Calculated properties

Q: What does hybrid DFT (HSE06) give for orthorhombic In2MoSbO8 [Cmmm, orthorhombic] (remark: not the ground state; without LO-TO splitting)?
A: The top zone-centre optical mode is 804 cm⁻¹.

Task: estimate the DFT (r2SCAN) result for monoclinic SrBaK2I6 [C2/m, monoclinic].
Answer: CBM effective mass 0.78 mₑ

When unstrained SiC (3C, F-43m) is measured, the smallest direct gap is 6.0 eV (298 K).
Task: estimate the AM05 result for 3C-SiC [F-43m] (+1.5% biaxial strain in the (110) plane, other dimensions held).
Answer: computed direct band gap 4.271 eV

Q: What does MACE-MPA-0 (machine-learned potential) give for Ge3Si2C3 [Fmm2] (remark: without LO-TO splitting)?
A: The top zone-centre optical mode is 595 cm⁻¹.

Q: What does hybrid DFT (HSE06) give for rhombohedral AlTa2C [R3m, rhombohedral]?
A: The volume is 14 Å³/atom.

Task: estimate the DFT (r2SCAN) result for monoclinic SnThTl2S4 [P2/m, monoclinic].
Answer: formation enthalpy -1.2 eV per atom

Task: estimate the hybrid DFT (HSE06) result for rhombohedral RhYH6 [R-3m, rhombohedral] (lattice parameters set to LaRhH6 values).
Answer: computed direct band gap 3.053 eV

Task: estimate the M08-SO result for tetragonal Al2Ga2InSb5 [I-4m2, tetragonal].
Answer: computed direct band gap 2.072 eV

Task: estimate the HSE06+D3(BJ) result for hexagonal Mo3ReSe8 [P-6m2, hexagonal].
Answer: volume 19 Å³/atom

Task: estimate the DSH result for ZrPtSn [F-43m] (+3% uniaxial strain along [001]).
Answer: computed band gap 1.0 eV

Q: What does PET-OMAD-S (machine-learned potential) give for VTiSiC3 [P3m1] (+2.4% shear strain between [11-20] and [1-100])?
A: The energy relative to the unstrained structure is 1.942 meV/atom and the shear component of the stress tensor is 2.262 GPa.

Q: What does optB88-vdW give for hexagonal Sc2AsTe [P63/mmc, hexagonal]?
A: The computed band gap is 0.0 eV.

Task: estimate the DFT (r2SCAN) result for tetragonal CaRb2Cl2I2 [I4/mmm, tetragonal] (+2% isotropic strain within the (001) plane).
Answer: softest optical mode frequency at q = 0 (negative if unstable) 32.37 cm⁻¹, ε∞ (isotropic average) 2.737, static refractive index n(0) averaged over directions 1.655 and Δn (ne − no) 0.039

Q: What does PET-MAD-S 1.6 (machine-learned potential) give for tetragonal NbTaAu2Ag4S8 [P-4m2, tetragonal]?
A: The elastic constant C44 is 8.35 GPa, the highest Γ-point phonon frequency of the simulation cell is 400.1 cm⁻¹, the ΔE_mix vs. P-4m2 Ag6TaNbS8 and P-4m2 Au6TaNbS8 is -6.179 meV/atom, the Poisson's ratio from the Hill-averaged bulk and shear moduli is 0.281, the polycrystalline longitudinal elastic wave velocity vl is 2.862 km s⁻¹ and the transverse acoustic velocity vT in polycrystalline form is 1.580 km s⁻¹.

Q: What does DFT (r2SCAN) give for rhombohedral Sn4Cu2In [R-3m, rhombohedral] (remark: without LO-TO splitting)?
A: The top zone-centre optical mode is 152 cm⁻¹.

Q: What does PBEsol+DMFT give for TiSSe [P63mc] (on the lattice of SnSSe)?
A: The maximum long-time d-shell magnetic moment in the paramagnetic phase is 0.040 Bohr magnetons and the instantaneous d-shell moment (maximum over sites) is 1.420 Bohr magnetons.

Task: estimate the hybrid DFT (HSE06) result for TaZrCrRu [P4mm].
Answer: softest optical mode frequency at q = 0 (negative if unstable) 123.1 cm⁻¹

Task: estimate the r2SCAN+D3(BJ) result for AlInSi2S6 [Cm] (+1.2% uniaxial strain along [100]) (remark: without LO-TO splitting).
Answer: top zone-centre optical mode 584 cm⁻¹

Task: estimate the MS0 result for tetragonal CuSrBaO2Se [I4/mmm, tetragonal] (+1% isotropic strain within the (001) plane).
Answer: computed band gap 0.0 eV

Task: estimate the DFT-LDA result for rhombohedral Sn2GeSi2 [R-3m, rhombohedral] (+0.8% isotropic strain within the (0001) plane).
Answer: volume 26 Å³/atom

Q: What does PET-OMAD-S (machine-learned potential) give for trigonal Ga2In2PAs3 [P3m1, trigonal] (remark: without LO-TO splitting)?
A: The top zone-centre optical mode is 315 cm⁻¹.

Q: What does WC give for AgCu2PSe4 [I-42m]?
A: The formation enthalpy is -0.1 eV per atom.

Task: estimate the sX-LDA result for dehydroxylated pyrophyllite (Al2Si4O11) [P-1, triclinic].
Answer: computed band gap 5.8 eV

Task: estimate the hybrid DFT (HSE06) result for cubic Co2Si [Fm-3m, cubic] (-1% isotropic strain within the (001) plane).
Answer: DOS near EF (about ±0.2 eV) 0.210 states/eV per atom, spin polarization near the Fermi level 39.05 % and largest on-site spin moment 1.370 Bohr magnetons